DFT results

When monoclinic TiSnS2Se2 (C2/m) ([010] axis strained by +3%, remaining dimensions unchanged) is calculated with DFT-LDA, the density of states within about 0.2 eV of the Fermi energy is 0.295 states/eV per atom. We ran GGA-PBE on tetragonal Ba2ZrSnO6 (P4/mmm) and found that its V/N is 14.9 Å3/atom.